Computed values

Formula  Symmetry  System  Method  Remark  Result
NbMoSe$_4$  C2/m  nanosheet, 2-layer-thick film  mBEEF  -  work function 5.86 eV
NiCu$_3$Al$_2$  P3m1  zinc-for-aluminum substitution (Zn$_{\mathrm{Al}}$) (site 1 of 4), 25% Zn doping  vdW-DF  -  spin polarisation near the Fermi level -5.32 %; largest spin moment on one atom 0.147 μB
PuOsB4  Cmmm  (010) surface, 14.1 Å film  LDA  not the ground state  magnetic moment 0.71 μB per atom
HfTi$_2$VO$_8$  -  film, in (001) orientation,, ca. 10 Å thick, in the ordered crystal's own setting, outermost O sites occupied by S  r2SCAN  -  work function 6.13 eV
NiAg$_7$Al$_8$  Pm-3m  -  PBEsol  -  formation energy -0.07 eV per atom
Ti$_2$TaIr  P4/mmm  (110) surface, film thickness 8.7 Å  HSE03  -  density of states within about 0.2 eV of the Fermi level 0.664 states/eV per atom
L12 Co$_3$Pd  -  -  PBEsol+SOC  -  magnetic moment 1.39 μB per atom
Ni$_2$Cu$_{13}$  P-1  -  HSE06  doubtful: it includes the strain energy of another functional's geometry  formation energy 0.04 eV per atom
Ta$_3$GeN  Cmcm  bismuth-for-germanium substitution (Bi$_{\mathrm{Ge}}$), substituted fraction x = 1/6  TM  doubtful: it includes the strain energy of another functional's geometry  substitution energy 3.08 eV
MgScGa  P-62m  (10-10) surface, film thickness 6.0 Å  HSE06  doubtful: it includes the strain energy of another functional's geometry  surface energy 1.49 J/m²
Zr$_5$TiZn$_6$  Cmmm  -  HSE06  doubtful: it includes the strain energy of another functional's geometry  formation energy -0.27 eV per atom
rock-salt lead selenide  Fm-3m  palladium-for-lead substitution (Pd$_{\mathrm{Pb}}$), substituted fraction x = 1/16  r2SCAN  doubtful: the moment doesn't fit the electron count, so bands are partly filled on this k-mesh  net spin moment of the cell 1.25 μB; largest spin moment on one atom 0.695 μB